Ag₃Ir₂Co₅ (space group P3m1, No. 156)
functional: vdW-DF-cx
remark: doubtful: it includes the strain energy of another functional's geometry
E_form: 0.24 eV per atom

PbBi2O6 (space group P-31m)
functional: rSCAN
calculated direct band gap: 1.393 eV

ordered AlAs₀.₃₇₅Sb₀.₆₂₅ (space group R3m, No. 160), R3m order with 38% unlike pairs
functional: DFT (PBEsol)
E_form: -0.20 eV per atom

Mg2Al2CdS6 (space group C2/m)
functional: PET-OMat-S (machine-learned potential)
G_VRH: 40.36 GPa
Hill-averaged Young's modulus: 99.14 GPa
Poisson's ratio (Hill): 0.228
isotropic aggregate VP: 5.933 km/s
transverse sound velocity vt of the polycrystalline aggregate: 3.521 km/s
Debye temperature from elastic wave velocities: 435.9 K

AgLiWO₄ (space group C2, No. 5), C2 order
functional: PET-OMAD-S (machine-learned potential)
highest zone-center phonon frequency of the computed cell: 884.4 cm-1
energy per atom referenced to the I4̄ atomic arrangement: 259.0 meV/atom

Mg₂Zn₂SSe₂Te (space group Amm2, No. 38)
functional: v2-sregTM
direction-averaged hole mass mh (harmonic mean): 0.364 m0

Ta₂Ni₃ (space group P4/nmm, No. 129)
functional: DFT (PBEsol)
E_form: -0.31 eV per atom

Hf₂Ti₂N (space group Cmmm, No. 65)
functional: PET-OMat-S (machine-learned potential)
volume: 16.6 A^3/atom

ThZrTiO₆ (space group Cm, No. 8), +1.6% uniaxial strain along [100], other dimensions held
functional: DFT (PBEsol)
direction-averaged hole mass mh (harmonic mean): 1.470 m0
total energy per atom referenced to zero strain: 2.618 meV/atom
uniaxial stress σ (positive in tension): 3.830 GPa

Ba₂PH (space group P4/nmm, No. 129)
functional: PET-OMat-S (machine-learned potential)
elastic constant C11: -80.35 GPa
elastic constant C12: 159.7 GPa
elastic constant C13: 16.19 GPa
elastic constant C33: 90.98 GPa
elastic constant C44: 7.60 GPa

MnFePtPd (space group Imm2, No. 44)
functional: hybrid DFT (HSE06)
remark: doubtful: it relaxed to a cell whose proportions differ from the given one's by over 8%
E_form: -0.49 eV per atom

W2VSnSe8 (space group P3m1)
functional: rev-vdW-DF2
volume: 21.9 A^3/atom